Crystal; System; Functional; Remark; Result
gaseous InF3(NCMe); name: (acetonitrile)trifluoroindium; ωB97M-V//ωB97X-D3(BJ); "not checked against measurements; unsure, as CCSD(T) disagrees"; adiabatic ionization energy 11.31 eV
gaseous MoCl5(NiPr2); name: pentachloro(diisopropylamido)molybdenum; ωB97M-V//ωB97X-D3(BJ); "not checked against measurements; spin-contaminated; the ion is at best metastable"; adiabatic ionization energy (AIE) including structural rearrangement of the cation 8.30 eV
gaseous Se(tBu)2; name: bis(tert-butyl)selenium; B2GP-PLYP-D3(BJ)//ωB97X-D3(BJ); not checked against measurements; adiabatic ionization energy 7.64 eV
gaseous MnCp(CO)2(OH2); name: aquadicarbonyl(cyclopentadienyl)manganese; ωB97M-V//ωB97X-D3(BJ); "not checked against measurements; the double hybrid and the other functionals disagree"; "adiabatic ionization energy 6.11 eV; adiabatic electron affinity EA_ad (anion fragments into a weakly bound complex) 1.06 eV"